Calculated properties

3C-silicon carbide [F4̄3m], Sc at the C position (ScC), charge +1, Sc relaxed off the site, like an interstitial beside a vacancy, no free-carrier scattering, 1e20 defects/cm³; PBEsol (partly with r2SCAN force constants) + T-matrix and Boltzmann transport (remark: the same calculation in r2SCAN missed its lab check on dopants that give free carriers; may not be converged in the phonon mesh; from a small supercell, whose images affect the defect strongly); lattice thermal conductivity κ_L at 300 K in the mass-only approximation for defect scattering 298 W/(m K)
wurtzite aluminum nitride [P6₃mc], As at the Al position (AsAl); DFT-HSE06 (remark: the host's gap may be too narrow); (2+/0) thermodynamic transition level above the valence band edge 3.26 eV; (2+/0) thermodynamic transition level below the conduction band edge 2.33 eV; (0/2-) thermodynamic transition level above the valence band edge 4.55 eV; (0/2-) thermodynamic transition level below the conduction band edge 1.04 eV
rutile-structured TiO₂, (110) film strained 50% of the way to the lattice of WO2, space group Imma; r2SCAN+rVV10 (remark: not checked against measurements); O-projected weight of the valence band edge 0.94; Ti-projected weight of the valence band edge 0.06; Ti weight at the conduction band minimum (CBM) 0.94; O weight at the conduction band minimum (CBM) 0.06
bare Al(111), C atom (in C8H10O2Ru; bonded to 3 C and Ru; one of 2 alike) of the adsorbed product of the step Ru(dmbd)(CO)3 → Ru(dmbd)(CO)2* + CO* (dmbd = 2,3-dimethylbutadiene), coverage 0.91 per nm²; r2SCAN ΔSCF on r2SCAN+rVV10 geometries (remark: its lab check passed, but had no case like this; the product may have lower forms); C 1s core-level binding energy (CLBE, Fermi-level reference, aligned to one measured peak) 285.17 eV
sandwich of non-crystalline Al₂O₃ between molybdenum (110) slabs enriched in oxygen by 6.2 atoms per nm², O vacancy (1.2 Å outside the electrode's outer plane; nearest its centre are Al at 1.6 Å, Mo at 1.9 Å and Mo at 2.0 Å) in a stack; PBEsol on r2SCAN geometries (remark: atoms' shifts narrowly missed their lab check; one small model of the interface; the stack has a lower, rebuilt form); defect-induced chemical shift of the oxygen 1s binding energy (initial state, one atom, highest value among 3 environments at 2.7 Å from the defect centre) 0.58 eV; initial-state shift in the 1s binding energy of one oxygen atom caused by the defect centered 2.8 Å away -0.02 eV; initial-state shift in the 3d binding energy of one molybdenum atom caused by the defect centered 3.1 Å away 0.00 eV; initial-state shift in the 2p binding energy of one aluminum atom caused by the defect centered 3.2 Å away 0.02 eV; initial-state shift in the 1s binding energy of one oxygen atom caused by the defect centered 3.2 Å away -0.05 eV; initial-state shift in the 1s binding energy of one oxygen atom caused by the defect centered 3.4 Å away 0.05 eV
adsorbate-free W (110) facet, F atom (bonded to 2 W of the surface) of the adsorbed product of the step WF6 → WF5* + F*, coverage 0.88 per nm²; r2SCAN+rVV10 (remark: the product may have lower forms); minimum adsorbate–substrate bond length d(F–W) 2.10 Å; F-W bond length to surface (max) 2.13 Å; height above the topmost non-hydrogen atom of the adsorbate-free surface 1.6 Å
CH₃CHC(a) → CH₂CHC(a) + H(a) step on the C49-TiSi₂(021) slab terminated by Si (bulk cell with a < c < b); RPBE//rev-vdW-DF2; activation energy (E_a) relative to the adsorbed reactant state 1.03 eV
dimerized Si(100) slab (2×1 reconstruction, one terminal H per dimer atom), band of the rock of CH2 bonded to C and N (mixed with the rock of CH3 bonded to C; 3 modes per cell) at the reacting site after the step Si-H* + Hf(NEtMe)4 → Si-Hf(NEtMe)3* + HNEtMe, 1.2 nm² cell; r2SCAN+rVV10 (remark: the product may have lower forms); participation of the named motion in the band 46 %